{"formula": "Cd2HfZrN4", "sg": "P2/m, monoclinic", "xc": "r2SCAN", "lowest zone-center optical phonon frequency (negative if imaginary) [cm^-1]": 68.03, "average ε∞": 8.717, "n∞ (orientational average)": 2.952}